DFT results

otherwise H-covered Si(001)-2×1 with unrebonded SB steps, reaction SiH3* + H* → SiH2* + H2(g) (elimination from an adsorbed fragment; the group's H leaves with the other site's H) at two neighbouring atoms of a step's edge (Si-SiH3 and Si-H), 4.73 nm² cell / r2SCAN+rVV10 (remark: not checked against measurements) / activation energy Ea: 2.59 eV
a-SiO2 with a surface Si-CH3 concentration of 4.1 × 10¹⁴ cm⁻², etch step (*O)3Si(CH3) + HF(g) → (*O)2SiF(CH3) + *OH (HF breaking the Si-O back bond), reaction site: Si, initial bonds to O: 1.62, 1.64 and 1.67 Å, to C: 1.85 Å, bond broken: 1.62 Å, cell area: 1.45 nm² / HSE06-D3(BJ)//r2SCAN+rVV10 with a CCSD(T) cluster correction (remark: r2SCAN+rVV10 missed its lab check on barriers; may include the release of crowding strain; one patch of a glass that a learned potential made; one site of one small amorphous model) / intrinsic activation barrier (referenced to the adsorbed reactants): 1.28 eV / barrier height relative to the separated reactants: 0.93 eV / Ea,rev: 1.00 eV